SiO$_{2}$(101) (α-cristobalite, 4.9 single silanols/nm²), band of the antisymmetric Ge-O stretch of OH bonded to Ge (one mode per cell) at the reacting site before the step Ge-O-H* + HfCl4 → Ge-O-HfCl3* + HCl (earlier: GeCl4 binds at O-H and loses Cl as HCl, then H2O replaces the grafted group's Cl with OH, releasing HCl (three times)), 1.6 nm² cell; r2SCAN+rVV10 (remark: such values missed their lab check in r2SCAN+rVV10); harmonic frequency 771 cm-1; harmonic frequency with H replaced by D 758 cm-1
Ru(0001) surface with a (2×2) overlayer of O in hcp hollows at 0.25 ML coverage, band of the antisymmetric C-H stretch of CH3 bonded to C (mixed with the antisymmetric C-H stretch of CH2 bonded to C and Zn; the lower in wavenumber of 2 such; 3 modes per cell) at the reacting site after the step ZnEt2 → ZnEt* + Et*, 1.0 nm² cell; PBEsol (remark: such values missed their lab check in r2SCAN+rVV10; the product may have lower forms); intensity-weighted harmonic frequency ΣI_iω_i/ΣI_i 2996 cm-1
β-phase Si$_{3}$N$_{4}$ (0001) surface with areal densities of 6.0 NH$_{2}$/nm² and 6.0 NH/nm², band of the symmetric N-H stretch of NH2 bonded to Hf (3 modes per cell) at the reacting site before the step N-H* + N-Hf(NH2)3* → (N)2Hf(NH2)2* + NH3 (earlier: HfCl4 binds at N-H and loses Cl as HCl, then NH3 replaces the grafted group's Cl with NH2, releasing HCl (three times)), 1.5 nm² cell; r2SCAN+rVV10 (remark: such values missed their lab check in r2SCAN+rVV10); intensity-weighted harmonic frequency ΣI_iω_i/ΣI_i 3476 cm-1; Morse-estimated fundamental ν$_{01}$ 3317 cm-1; harmonic frequency with H replaced by D 2514 cm-1
hydroxylated (-111) face of monoclinic-phase HfO$_{2}$ with singly coordinated OH at 2.3 nm⁻² and bridging OH at 2.3 nm⁻², band of the bend of OH bonded to two Hf (mixed with the Si-O stretch of O bonded to Hf and Si; the higher in wavenumber of 2 such; one mode per cell) at the reacting site after the step O-H* + SiMe3Cl → O-SiMe3* + HCl, 1.3 nm² cell; r2SCAN+rVV10 (remark: such values missed their lab check in r2SCAN+rVV10; the product may have lower forms); harmonic frequency 984 cm-1